Computed values

Task: estimate the r2SCAN result for Ti3NiIr2InAl2 (space group Amm2).
Answer: occupation n_3d per Ti atom 2.8, occupied Ti 3d band centre relative to EF -2.32 eV, occupation n_3d per Ni atom 8.9, occupied Ni 3d band centre relative to EF -2.34 eV, occupation n_5d per Ir atom 8.0 and occupied Ir 5d band centre relative to EF -3.46 eV

Q: What does r2SCAN give for La8ZnGa2 (space group C2/m)?
A: The occupation n_4s per Ga atom is 1.2, the occupied Ga 4s band centre relative to EF is -5.85 eV, the occupation n_4p per Ga atom is 2.1 and the occupied Ga 4p band centre relative to EF is -1.38 eV.

Task: estimate the r2SCAN result for IrInGa2 (space group Cmcm).
Answer: occupation n_4s per Ga atom 1.1, occupied Ga 4s band centre relative to EF -6.56 eV, occupation n_4p per Ga atom 2.1 and occupied Ga 4p band centre relative to EF -4.01 eV

Q: What does r2SCAN give for BaPd2SnSb (space group P4/nmm)?
A: The occupation n_5p per Ba atom is 6.0, the occupied Ba 5p band centre relative to EF is -13.36 eV, the occupation n_4d per Pd atom is 9.4, the occupied Pd 4d band centre relative to EF is -3.10 eV, the occupation n_5s per Sn atom is 1.5 and the occupied Sn 5s band centre relative to EF is -7.29 eV.

Task: estimate the r2SCAN result for Sr2InSn (space group P21/m).
Answer: occupation n_5p per Sn atom 3.6 and occupied Sn 5p band centre relative to EF -1.54 eV

Task: estimate the r2SCAN+rVV10 result for Ba6PdAs2N (space group P21/c).
Answer: occupation n_4p per As atom 4.8, occupied As 4p band centre relative to EF -2.08 eV, occupation n_2p per N atom 4.7 and occupied N 2p band centre relative to EF -1.96 eV

Q: What does r2SCAN+rVV10 give for Na3PaSe4 (space group Cmmm)?
A: The occupation n_6d per Pa atom is 2.8, the occupation n_5f per Pa atom is 1.7, the occupied Pa 5f band centre relative to the VBM is -0.97 eV, the occupation n_4p per Se atom is 4.7 and the occupied Se 4p band centre relative to the VBM is -1.49 eV.

Q: What does r2SCAN+U give for Sr2CrWO6 (space group P21/c)?
A: The occupation n_3d per Cr atom is 4.1, the occupied Cr 3d band centre relative to the VBM is -3.71 eV, the occupation n_5d per W atom is 3.3, the occupied W 5d band centre relative to the VBM is -5.69 eV, the occupation n_2p per O atom is 5.1 and the occupied O 2p band centre relative to the VBM is -4.67 eV.

Q: What does r2SCAN give for NiRuP (space group P4/nmm)?
A: The occupation n_3d per Ni atom is 8.8, the occupied Ni 3d band centre relative to EF is -2.17 eV, the occupation n_4d per Ru atom is 7.3, the occupied Ru 4d band centre relative to EF is -2.98 eV, the occupation n_3p per P atom is 3.5 and the occupied P 3p band centre relative to EF is -5.76 eV.

Q: What does r2SCAN give for MoGa2 (space group Cmcm)?
A: The occupation n_4d per Mo atom is 5.5, the occupied Mo 4d band centre relative to EF is -2.19 eV, the occupation n_4s per Ga atom is 1.0, the occupied Ga 4s band centre relative to EF is -6.89 eV, the occupation n_4p per Ga atom is 2.0 and the occupied Ga 4p band centre relative to EF is -3.85 eV.

Task: estimate the r2SCAN+U+rVV10 result for CuAsF5 (space group C2/c).
Answer: occupation n_2p per F atom 5.6 and occupied F 2p band centre relative to the VBM -3.32 eV

Q: What does r2SCAN give for TaCo3Ga2 (space group P-3m1)?
A: The occupation n_5d per Ta atom is 4.1, the occupied Ta 5d band centre relative to EF is -3.22 eV, the occupation n_3d per Co atom is 7.9, the occupied Co 3d band centre relative to EF is -2.05 eV, the occupation n_4s per Ga atom is 1.1 and the occupied Ga 4s band centre relative to EF is -7.66 eV.

Task: estimate the r2SCAN result for Sr3CaAg (space group Cm).
Answer: occupation n_4d per Ag atom 9.9 and occupied Ag 4d band centre relative to EF -4.99 eV

Task: estimate the r2SCAN result for Ti2Ru3Ga (space group P-3m1).
Answer: occupation n_3d per Ti atom 2.7, occupied Ti 3d band centre relative to EF -2.25 eV, occupation n_4d per Ru atom 7.4, occupied Ru 4d band centre relative to EF -2.31 eV, occupation n_4s per Ga atom 1.1 and occupied Ga 4s band centre relative to EF -7.09 eV

Q: What does r2SCAN give for Cr2CAs (space group P63/mmc)?
A: The occupation n_4p per As atom is 3.6 and the occupied As 4p band centre relative to EF is -3.74 eV.

Q: What does r2SCAN+U give for Ba3Ta4MoO15 (space group P4/mbm)?
A: The occupation n_2p per O atom is 5.0 and the occupied O 2p band centre relative to EF is -4.58 eV.